Computed values

Within mTASK, orthorhombic PbCl2 is found to have a hole mass (harmonic mean over directions) of 2.175 m_e.
hexagonal RbY2TlSe4 (space group P-6m2, hexagonal) ((11-20) plane strained biaxially by +1%) was studied in LAK, where its hole mass (harmonic mean over directions) equals 0.758 m_e.
urea (CH4N2O) (space group P-421m) (at 1 GPa) was studied in GLLB-SC, where its hole mass (harmonic mean over directions) equals 5.191 m_e.
RbTaCl6 (space group Cmme) (at 2.5 GPa) was studied in optB88-vdW, where its hole mass (harmonic mean over directions) equals 2.533 m_e.
Within mBEEF, monoclinic SiH4 (space group C2/c, monoclinic) is found to have a hole mass (harmonic mean over directions) of 1.706 m_e and a median energy of the optical transitions of 9.416 eV.
Within rev-vdW-DF2, monoclinic ScCl3 (space group P21/c, monoclinic) (pressure: 8 GPa) is found to have a hole mass (harmonic mean over directions) of 0.884 m_e.
KPN2 (space group Fd-3m) was studied in DFT-LDA (remark: doubtful), where its hole mass (harmonic mean over directions) equals 0.682 m_e.
Pb7S2SeTe4 (space group R3m) was studied in DFT (PBEsol), where its hole mass (harmonic mean over directions) equals 0.129 m_e.
Within TASK, orthorhombic MgZn3STe3 (space group Amm2, orthorhombic) is found to have a hole mass (harmonic mean over directions) of 0.396 m_e.
Within MN15-L, RbSrRhF6 (space group F-43m) (remark: doubtful) is found to have a hole mass (harmonic mean over directions) of 5.778 m_e.
layered perovskite K2SrTa2O7 (-2% [110] uniaxial strain) was studied in DFT (r2SCAN), where its hole mass (harmonic mean over directions) equals 1.979 m_e, its energy relative to the unstrained cell equals 4.014 meV/atom and its uniaxial stress, positive in tension equals -4.476 GPa.
Within DFT-LDA, a two-dimensional (2D) nanosheet of ordered PbSe0.5Te0.5 (remark: doubtful) is found to have a hole mass (harmonic mean over directions) of 0.128 m_e.
Within DFT (r2SCAN), monoclinic La4N2O3 (space group C2/m, monoclinic) (remark: doubtful) is found to have a hole mass (harmonic mean over directions) of 1.361 m_e.
RbMgCuTe2 (space group I-4m2) was studied in DFT (PBEsol) (remark: doubtful), where its hole mass (harmonic mean over directions) equals 0.475 m_e.
Within DFT (PBEsol), B4N3P (space group Amm2) (remark: doubtful: the gap is so narrow that the bands may be inverted) is found to have a hole mass (harmonic mean over directions) of 0.250 m_e.
Within DFT (r2SCAN), monoclinic BaAs2O6 (space group C2/c, monoclinic) (remark: doubtful) is found to have a hole mass (harmonic mean over directions) of 2.042 m_e.
2H-YCuO2 (space group P63/mmc) (-2.4% biaxial strain in the (10-10) plane) was studied in LAK (remark: doubtful), where its hole mass (harmonic mean over directions) equals 3.204 m_e.
CuAlSe2 (space group P42/m) was studied in PBEsol+D3, where its hole mass (harmonic mean over directions) equals 0.895 m_e.
Within DFT-LDA, monoclinic LiSeAsS (space group Cm, monoclinic) ((100) plane strained biaxially by +1%) is found to have a hole mass (harmonic mean over directions) of 0.197 m_e, a median energy of the optical transitions of 1.080 eV, an energy relative to the unstrained cell of 0.986 meV/atom and a mean in-plane stress, positive in tension of 1.058 GPa.
Within PBEsol+D3(BJ), CuC2N3 (space group Cmcm) (+3.6% shear strain between [001] and [100]) (remark: doubtful) is found to have a hole mass (harmonic mean over directions) of 0.966 m_e.
N (space group P-1) (at 3 GPa) was studied in rev-vdW-DF2 (remark: doubtful), where its hole mass (harmonic mean over directions) equals 4.357 m_e.
orthorhombic BaCu2Se2 (+3% equibiaxial strain in (001), other strain components zero) was studied in DFT (PBEsol), where its hole mass (harmonic mean over directions) equals 0.261 m_e, its median energy of the optical transitions equals 3.494 eV, its energy relative to the unstrained cell equals 15.61 meV/atom and its mean in-plane stress, positive in tension equals 3.787 GPa.
Within r²SCAN-L, trigonal HfSnS2Se2 (space group P-3m1, trigonal) is found to have a hole mass (harmonic mean over directions) of 0.313 m_e.
monoclinic Al2NP (space group Cm, monoclinic) was studied in DFT-LDA, where its hole mass (harmonic mean over directions) equals 0.429 m_e.